DFT results

With DD-PBE0 on HSE06 geometries, we obtain for interstitial Cu in monoclinic HfO2 [P21/c] (charge +2, spin 1/2, about Ci symmetry, nucleus: O with 1 Cu at 1.91 Å and 3 Hf at 2.15 to 2.21 Å, 1.91 Å from the atom with the most spin, mean of 2 alike) an isotropic hyperfine parameter a for ¹⁷O of -39.3 MHz, an axial component of the ¹⁷O hyperfine tensor, (A∥ − A_iso)/2 of -16.7 MHz, a quadrupolar coupling constant χ of oxygen-17 of -3.33 MHz and a spin density integrated over the atom's Voronoi cell of 0.093 electrons.